According to r²SCAN+U, FeTl4F6 (P4/mnc, No. 128) has an occupation n_6s per Tl atom of 1.8, a DOS-weighted average of E − E_VBM over occupied Tl 6s states of -4.38 eV, an occupation n_6p per Tl atom of 0.5, a DOS-weighted average of E − E_VBM over occupied Tl 6p states of -4.82 eV, an occupation n_3d per Fe atom of 6.1 and a DOS-weighted average of E − E_VBM over occupied Fe 3d states of -3.25 eV.
At the r²SCAN level, AcTlF4 (I4_1/amd, No. 141) shows an occupation n_5f per Ac atom of 0.4, a DOS-weighted average of E − E_VBM over occupied Ac 5f states of -2.88 eV, an occupation n_2p per F atom of 5.5 and a DOS-weighted average of E − E_VBM over occupied F 2p states of -2.63 eV.
At the r²SCAN level, HfSr3Ge2O9 (P-3m1, No. 164) shows an occupation n_5d per Hf atom of 1.9, a DOS-weighted average of E − E_VBM over occupied Hf 5d states of -3.45 eV, an occupation n_4s per Ge atom of 0.6, a DOS-weighted average of E − E_VBM over occupied Ge 4s states of -7.87 eV, an occupation n_4p per Ge atom of 1.0 and a DOS-weighted average of E − E_VBM over occupied Ge 4p states of -4.79 eV.
According to r²SCAN, Ni4DyAs2 (P4_2/mnm, No. 136) has an occupation n_5d per Dy atom of 2.5, an occupation n_3d per Ni atom of 8.9, an EF-referenced center of mass of the occupied Ni 3d partial DOS of -1.97 eV, an occupation n_4s per As atom of 1.5, an EF-referenced center of mass of the occupied As 4s partial DOS of -12.50 eV and an occupation n_4p per As atom of 3.8.